SiH2(NHtBu)2 adsorbed on bare bixbyite Y2O3(111), coverage 0.52 per nm², intact
functional: r2SCAN+rVV10
net Bader charge of the adsorbate: 0.00 e
vacuum energy level shift on adsorption: -0.14 eV

alpha-alumina, lanthanum–copper complex (La_Al–Cu_i), charge 0, spin 1/2, about C1 symmetry, nucleus: Cu with 3 O at 1.95 to 2.00 Å and 1 Al at 2.17 Å, part of the defect and with the most spin
functional: DD-PBE0 on HSE06 geometries
remark: not checked against measurements; this charge is never the stable one
⁶³Cu NQCC (eQV_zz/h): 16.8 MHz